Calculated properties

According to DFT (r2SCAN), wurtzite-type GaN with boron substituted on 8.33% of the cation sites ((0001) thin film under -1% biaxial strain, one quasirandom Ga44B4N48 supercell, monodomain state) (remark: not checked against measurements) has an elastic constant C11 of 402 GPa, an elastic constant C12 of 152 GPa, an elastic constant C13 of 104 GPa, an elastic constant C33 of 426 GPa and an elastic constant C44 of 103 GPa.

According to r2SCAN+rVV10, polar orthorhombic (Pca21) Hf0.5Zr0.5O2 with Mg on 6.25% of the cation sites and compensating vacancies on 3.12% of the O sites ((001) film at +2% biaxial strain, one quasi-random Hf15Zr15Mg2O62 cell, single domain, axis 1 the long one and 3 along the polarization as counted from fluorite) (remark: not checked against measurements) has an elastic constant C11 of 266 GPa, an elastic constant C22 of 354 GPa, an elastic constant C33 of 361 GPa, an elastic constant C23 of 112 GPa, an elastic constant C13 of 81 GPa and an elastic constant C12 of 82 GPa.

At the DFT (PBEsol) level, polar orthorhombic (Pca21) Hf0.5Zr0.5O2 with Y on 6.25% of the cation sites, Sc on 6.25% of the cation sites and compensating vacancies on 3.12% of the O sites (stress-free, one quasi-random Hf14Zr14Y2Sc2O62 cell, single domain, axis 1 the long one and 3 along the polarization as counted from fluorite) (remark: not checked against measurements; the polar phase is strongly distorted) shows an elastic constant C11 of 259 GPa, an elastic constant C22 of 403 GPa, an elastic constant C33 of 398 GPa, an elastic constant C23 of 133 GPa, an elastic constant C13 of 87 GPa and an elastic constant C12 of 120 GPa.

According to DFT (PBEsol), ZrO2 (Pca2₁) ((101) thin film under -2% epitaxial strain, equal biaxial, single-domain, Cartesian 1 along the longest lattice vector, 3 along +P with fluorite as the zero of polarization) (remark: not checked against measurements) has an elastic constant C11 of 405 GPa, an elastic constant C22 of 363 GPa, an elastic constant C33 of 362 GPa, an elastic constant C23 of 129 GPa, an elastic constant C13 of 128 GPa and an elastic constant C12 of 176 GPa.

According to DFT (PBEsol), ZrO2 in the polar orthorhombic Pca2_1 structure doped with Si at 3.12% of cation sites and containing uncompensated O vacancies at 1.56% of O sites (zero stress, single Zr31SiO63 SQS, single domain, axis 1 ∥ long axis, axis 3 ∥ P (fluorite reference)) (remark: not checked against measurements) has an elastic constant C11 of 347 GPa, an elastic constant C22 of 366 GPa, an elastic constant C33 of 349 GPa, an elastic constant C23 of 127 GPa, an elastic constant C13 of 110 GPa and an elastic constant C12 of 142 GPa.

At the DFT (LDA) level, Pca2₁ ZrO2 with 6.25% In on cation sites, compensated by vacancies on 1.56% of O sites (single-domain (001) epitaxial film at +2% in-plane biaxial strain, single Zr30In2O63 SQS, 1 ∥ long axis, 3 ∥ polarization defined relative to the fluorite phase) (remark: not checked against measurements) shows an elastic constant C11 of 299 GPa, an elastic constant C22 of 359 GPa, an elastic constant C33 of 342 GPa, an elastic constant C23 of 117 GPa, an elastic constant C13 of 98 GPa and an elastic constant C12 of 105 GPa.

At the DFT (LDA) level, Pca2₁ HfO2 with 6.25% Sc on cation sites, compensated by vacancies on 1.56% of O sites (single-domain (001) epitaxial film at -2% in-plane biaxial strain, single Hf30Sc2O63 SQS, 1 ∥ long axis, 3 ∥ polarization defined relative to the fluorite phase) (remark: not checked against measurements) shows an elastic constant C11 of 470 GPa, an elastic constant C22 of 416 GPa, an elastic constant C33 of 439 GPa, an elastic constant C23 of 161 GPa, an elastic constant C13 of 158 GPa and an elastic constant C12 of 215 GPa.

According to DFT (r2SCAN), polar orthorhombic HfO2 (space group Pca2_1) with 6.25% of the cations replaced by Y and 6.25% by Nb (single-domain (001) epitaxial film at +2% in-plane biaxial strain, single Hf28Y2Nb2O64 SQS, 1 ∥ long axis, 3 ∥ polarization defined relative to the fluorite phase) (remark: not checked against measurements) has an elastic constant C11 of 170 GPa, an elastic constant C22 of 358 GPa, an elastic constant C33 of 355 GPa, an elastic constant C23 of 101 GPa, an elastic constant C13 of 40 GPa and an elastic constant C12 of 40 GPa.

According to DFT (r2SCAN), wurtzite GaN with In on 16.7% of the cation sites ((0001) film at 0% biaxial strain, one quasi-random Ga40In8N48 cell, single domain) (remark: not checked against measurements) has an elastic constant C11 of 329 GPa, an elastic constant C12 of 128 GPa, an elastic constant C13 of 96 GPa, an elastic constant C33 of 358 GPa and an elastic constant C44 of 87 GPa.

At the hybrid DFT (HSE06) level, wurtzite AlN with Zr on 12.5% of the cation sites and compensating vacancies on 4.17% of the cation sites (stress-free, one quasi-random Al40Zr6N48 cell, single domain) (remark: not checked against measurements) shows an elastic constant C11 of 336 GPa, an elastic constant C12 of 141 GPa, an elastic constant C13 of 113 GPa, an elastic constant C33 of 264 GPa and an elastic constant C44 of 107 GPa.

According to DFT (LDA), Pca2₁ HfO2 with 6.25% Y on cation sites, compensated by vacancies on 1.56% of O sites (single-domain (111) epitaxial film at -3% in-plane biaxial strain, single Hf30Y2O63 SQS, 1 ∥ long axis, 3 ∥ polarization defined relative to the fluorite phase) (remark: not checked against measurements) has an elastic constant C11 of 454 GPa, an elastic constant C22 of 420 GPa, an elastic constant C33 of 396 GPa, an elastic constant C23 of 151 GPa, an elastic constant C13 of 172 GPa and an elastic constant C12 of 209 GPa.

According to r2SCAN+rVV10, polar orthorhombic ZrO2 (space group Pca2_1) with 3.12% of the cations replaced by Gd and 3.12% by Nb (zero stress, single Zr30GdNbO64 SQS, single domain, axis 1 ∥ long axis, axis 3 ∥ P (fluorite reference)) (remark: not checked against measurements) has an elastic constant C11 of 362 GPa, an elastic constant C22 of 381 GPa, an elastic constant C33 of 365 GPa, an elastic constant C23 of 124 GPa, an elastic constant C13 of 106 GPa and an elastic constant C12 of 141 GPa.

According to r2SCAN+rVV10, wurtzite-type GaN with dysprosium substituted on 16.7% of the cation sites (stress-free, Ga40Dy8N48 SQS supercell, one configuration, monodomain) (remark: not checked against measurements) has an elastic constant C11 of 288 GPa, an elastic constant C12 of 134 GPa, an elastic constant C13 of 114 GPa, an elastic constant C33 of 288 GPa and an elastic constant C44 of 76 GPa.

At the DFT (r2SCAN) level, Li/Si co-substituted wurtzite AlN with cation-site fractions of 2.08% Li and 4.17% Si (stress-free, Al45Si2LiN48 SQS supercell, one configuration, monodomain) (remark: not checked against measurements) shows an elastic constant C11 of 400 GPa, an elastic constant C12 of 135 GPa, an elastic constant C13 of 103 GPa, an elastic constant C33 of 375 GPa and an elastic constant C44 of 122 GPa.

At the DFT (r2SCAN) level, wurtzite AlN alloyed with Sc at 50% of cation sites, with Sc filling contiguous (0001) planes in turn (σ = 0, Al24Sc24N48 supercell, monodomain) shows an elastic constant C11 of 281 GPa, an elastic constant C12 of 117 GPa, an elastic constant C13 of 129 GPa, an elastic constant C33 of 228 GPa and an elastic constant C44 of 68 GPa.

According to DFT (r2SCAN), wurtzite Al0.67Sc0.33N with Be on 8.33% of the cation sites and O on 8.33% of the anion sites (stress-free, one quasi-random Al28Sc16Be4N44O4 cell, single domain) (remark: not checked against measurements) has an elastic constant C11 of 279 GPa, an elastic constant C12 of 131 GPa, an elastic constant C13 of 113 GPa, an elastic constant C33 of 199 GPa and an elastic constant C44 of 95 GPa.

According to hybrid DFT (HSE06), wurtzite ZnO with Na on 4.17% of the cation sites and Sc on 4.17% of the cation sites (stress-free, one quasi-random Zn44Na2Sc2O48 cell, single domain) (remark: not checked against measurements) has an elastic constant C11 of 202 GPa, an elastic constant C12 of 116 GPa, an elastic constant C13 of 101 GPa, an elastic constant C33 of 194 GPa and an elastic constant C44 of 41 GPa.

At the DFT (PBEsol) level, AlN (wurtzite), Hf content 6.25% of cation sites, compensating cation vacancies 2.08% of cation sites ((0001) thin film under +3% biaxial strain, one quasirandom Al44Hf3N48 supercell, monodomain state) (remark: not checked against measurements) shows an elastic constant C11 of 302 GPa, an elastic constant C12 of 101 GPa, an elastic constant C13 of 107 GPa, an elastic constant C33 of 202 GPa and an elastic constant C44 of 114 GPa.

At the DFT (LDA) level, Pca2₁ HfO2 with 12.5% Yb on cation sites, compensated by vacancies on 3.12% of O sites (zero stress, single Hf28Yb4O62 SQS, single domain, axis 1 ∥ long axis, axis 3 ∥ P (fluorite reference)) (remark: not checked against measurements) shows an elastic constant C11 of 367 GPa, an elastic constant C22 of 400 GPa, an elastic constant C33 of 403 GPa, an elastic constant C23 of 142 GPa, an elastic constant C13 of 133 GPa and an elastic constant C12 of 162 GPa.

According to DFT (LDA), wurtzite GaN with Ca on 8.33% of the cation sites and Hf on 8.33% of the cation sites ((0001) film at -2% biaxial strain, one quasi-random Ga40Ca4Hf4N48 cell, single domain) (remark: not checked against measurements) has an elastic constant C11 of 323 GPa, an elastic constant C12 of 159 GPa, an elastic constant C13 of 123 GPa, an elastic constant C33 of 341 GPa and an elastic constant C44 of 71 GPa.

At the DFT (LDA) level, Pca2₁ HfO2 with 6.25% Ti on the cation sites (single-domain (001) epitaxial film at 0% in-plane biaxial strain, single Hf30Ti2O64 SQS, 1 ∥ long axis, 3 ∥ polarization defined relative to the fluorite phase) (remark: not checked against measurements) shows an elastic constant C11 of 416 GPa, an elastic constant C22 of 414 GPa, an elastic constant C33 of 400 GPa, an elastic constant C23 of 137 GPa, an elastic constant C13 of 126 GPa and an elastic constant C12 of 164 GPa.

According to DFT (LDA), polar orthorhombic (Pca21) ZrO2 with Al on 6.25% of the cation sites, compensating vacancies on 1.56% of the O sites and uncompensated vacancies on 3.12% of the O sites (stress-free, one quasi-random Zr30Al2O61 cell, single domain, axis 1 the long one and 3 along the polarization as counted from fluorite) (remark: not checked against measurements) has an elastic constant C11 of 356 GPa, an elastic constant C22 of 376 GPa, an elastic constant C33 of 362 GPa, an elastic constant C23 of 134 GPa, an elastic constant C13 of 125 GPa and an elastic constant C12 of 156 GPa.

At the DFT (PBEsol) level, polar orthorhombic (Pca21) ZrO2 with Ba on 3.12% of the cation sites and Nb on 6.25% of the cation sites (stress-free, one quasi-random Zr29Nb2BaO64 cell, single domain, axis 1 the long one and 3 along the polarization as counted from fluorite) (remark: not checked against measurements) shows an elastic constant C11 of 329 GPa, an elastic constant C22 of 352 GPa, an elastic constant C33 of 330 GPa, an elastic constant C23 of 119 GPa, an elastic constant C13 of 99 GPa and an elastic constant C12 of 133 GPa.

At the r2SCAN+rVV10 level, Pca2₁ ZrO2 with 3.12% Ni on cation sites, compensated by vacancies on 1.56% of O sites (zero stress, single Zr31NiO63 SQS, single domain, axis 1 ∥ long axis, axis 3 ∥ P (fluorite reference)) (remark: not checked against measurements) shows an elastic constant C11 of 354 GPa, an elastic constant C22 of 372 GPa, an elastic constant C33 of 370 GPa, an elastic constant C23 of 125 GPa, an elastic constant C13 of 109 GPa and an elastic constant C12 of 139 GPa.